Simulation summary

With transition-state theory on HSE06-D3(BJ)//r2SCAN+rVV10, we obtain for the reaction O-H* + SiH3(nBu) → O-SiH2(nBu)* + H2 (SiH3(nBu) = butylsilane) on non-crystalline Al<sub>2</sub>O<sub>3</sub> with 7.2 surface OH groups per square nanometer (A = 1.11 nm², P = 10 Pa) (remark: not checked against measurements; one patch of a glass that a learned potential made; the slab has a lower form) a log10 k in s⁻¹ for the product desorption step at 250 °C of 12.9.
With transition-state theory on ωB97M-V//r2SCAN+rVV10, we obtain for the reaction O-H* + Hf(NMe2)4 → O-Hf(NMe2)3* + HNMe2 (Hf(NMe2)4 = tetrakis(dimethylamido)hafnium) at a full inhibitor layer of dichlorodimethylsilane (bound by SiMe2Cl2 + H* → SiC2H6Cl* + HCl; 2.8 per nm²) on amorphous SiO2 with 4.1 OH per nm² (1.45 nm² cell, gas at 10 Pa) (remark: not checked against measurements; one patch of a glass that a learned potential made; the slab has a lower form; with estimated vibrations) a log10 k in s⁻¹ for the product desorption step at 250 °C of 12.3.
Calculations on the reaction [CHO2]* + Mo(CO)6 → [CHO2]Mo(CO)5* + CO at a full inhibitor layer of HCOOH (bound by HCOOH + NH2* → CHO2* + NH3; 4.3 per nm²), less one molecule per cell, on amorphous Si<sub>3</sub>N<sub>4</sub> surface with 4.3 NH<sub>2</sub> nm⁻² and 4.3 NH nm⁻² (A = 1.16 nm², P = 10 Pa) with transition-state theory on r2SCAN+rVV10 (remark: not checked against measurements; its edge-sharing tetrahedra may be unusually reactive; one patch of a glass that a learned potential made; the slab has a lower form; with estimated vibrations) yield a log10 k in s⁻¹ for the product desorption step at 250 °C of 12.9 and a log10 of the reaction probability at 250 °C of -9.9.
Calculations on the reaction O-H* + MoO2Cl2 → O-MoO2Cl* + HCl at a full inhibitor layer of butanethiol (bound by BuSH + OH* → C4H9S* + H2O; 3.3 per nm²), less one molecule per cell, on non-crystalline HfO<sub>2</sub> with 6.7 surface OH groups per square nanometer (A = 1.19 nm², P = 10 Pa) with transition-state theory on r2SCAN+rVV10 (remark: not checked against measurements; one patch of a glass that a learned potential made; with estimated vibrations) yield a log10 k in s⁻¹ for the product desorption step at 400 °C of 13.1 and a log10 of the reaction probability at 400 °C of -0.5.